Simulation summary

HfPt2NiGe2 in P-4m2, #115 | MS1 (remark: doubtful: it includes the strain energy of another functional's geometry) | enthalpy of formation -0.51 eV per atom